DFT results

| formula | symmetry | system | theory | remark | formation energy [eV/atom] |
|---|---|---|---|---|---|
| cubic Co₄InO₈ | F4̄3m, no. 216 | - | r2SCAN | - | -1.32 |
| orthorhombic VCr₃Fe₅ | Imm2, no. 44 | - | PBEsol | - | 0.04 |
| trigonal VTaCSe₂ | P3m1, no. 156 | - | HSE06+D3(BJ) | doubtful: it includes the strain energy of another functional's geometry | -0.82 |
| HfMoSn3Se10 | Cm | sheet, 1 layer | r²SCAN+rVV10 | - | -0.54 |
| HfSbTe4 | C2/m | sheet, 1 layer | vdW-DF3-opt2 | doubtful: it includes the strain energy of another functional's geometry | -0.32 |
| Y2NCl3 | Pbcn | - | r²SCAN+D3(BJ)-ATM | - | -2.53 |
| triclinic Sr₂Pb₄O₄Br₃Cl | P1, no. 1 | - | LDA | - | -2.01 |
| trigonal Fe₃Co₂Ni₃ | P3m1, no. 156 | - | HSE06 | doubtful: the cell isn't fully relaxed | 0.03 |
| trigonal Hf₂TiSe₆ | P3̄1m, no. 162 | - | MS1 | doubtful: it includes the strain energy of another functional's geometry | -1.29 |
| monoclinic Sc₅GeSe₅ | C2/m, no. 12 | - | PET-OMat-S (machine-learned potential) | - | -1.56 |
| B3AlNAs3 | Amm2 | - | PBEsol | - | -0.17 |
| V2WSi6 | C222 | - | OFR2 | doubtful: it includes the strain energy of another functional's geometry | -0.39 |
| triclinic SnGe₄CSi₂ | P1, no. 1 | - | revTPSS | doubtful: it includes the strain energy of another functional's geometry | 0.16 |
| RbMgCrBr6 | P312 | - | PBEsol | - | -1.37 |
| tetragonal Hf₂Ga₅ | P4/mbm, no. 127 | - | MACE-MPA-0 (machine-learned potential) | - | -0.31 |
| monoclinic Mn₃Ga₂Al₂ | C2/m, no. 12 | - | SevenNet-l3i5 (machine-learned potential) | - | -0.20 |